Computed values

amorphous MoO3 slab with a surface OH density of 4.1 per nm², modeling the native oxide on molybdenum, tricarbonyl(trimethylenemethane)ruthenium adsorbed on a full inhibitor layer of butylphosphonic acid (bound by BuPO3H2 + OH* → PC4H10O3* + H2O; 3.4 per nm²), 1.46 nm² cell by transition-state theory on r2SCAN+rVV10 (remark: not checked against measurements; one patch of a glass that a learned potential made; with estimated vibrations) => log10 of the first-order rate constant for molecular desorption in s⁻¹ at 150 °C 12.4